r2SCAN with spin–orbit coupling gives Ti2V3Al2 (space group C2/m) a local orbital moment on Ti with [1 0 0.89] as the spin quantisation axis of -0.004 μ_B. r2SCAN with spin–orbit coupling gives KFe(SeO4)2 (space group C2/m) a local orbital moment on Fe with [0.97 −0.23 1] as the spin quantisation axis of 0.015 μ_B and a local orbital moment on Fe with [−0.83 0.92 1] as the spin quantisation axis of 0.014 μ_B.